Simulation summary

We ran r2SCAN+D4 on neutral interstitial Sb in triclinic In7As2Sb5 in P1 (42-atom host supercell) (remark: doubtful: the moment doesn't fit the electron count, so bands are partly filled on this k-mesh) and found that its computed ε(lowest unoccupied) − ε(highest occupied) is 0.000 eV.
We ran TASK on a Bi dopant on a Se site (site 7 of 7) in rhombohedral Zn4Mg3Se7 in R3m (site fraction 1/21) and found that its computed ε(lowest unoccupied) − ε(highest occupied) is 0.770 eV.
When a Na dopant on a Li site in monoclinic RhLi2K2O4 in C2/m (25% Na doping) is calculated with DFT-HSE06, the computed ε(lowest unoccupied) − ε(highest occupied) is 1.647 eV, the total magnetization of the cell is 2 μB and the max. atomic spin moment ms is 0.608 μB.
When a neutral missing F atom in tetragonal AlBaGeF in P4/nmm (32-atom host supercell) is calculated with DFT-PBEsol, the computed ε(lowest unoccupied) − ε(highest occupied) is 0.000 eV.